Simulation summary

Task: estimate the r2SCAN result for Al3B2P5O20 in #1.
Answer: density ρ 2.47 g/cm3, ΔE vs. competing phases 17 meV per atom and energy of cohesion 5.92 eV/atom

Task: estimate the r2SCAN result for OsFe2As6 in #58.
Answer: V/N 15.8 Å^3/atom

Task: estimate the PBE result for Be2Mg5B12 in #10.
Answer: E_f -0.12 eV/atom

Experimentally, ThN (Fm-3m) has a bulk modulus of 175 GPa (298 K).
Q: What does r2SCAN give for rock salt thorium nitride in #225?
A: The K_0 is 187 GPa.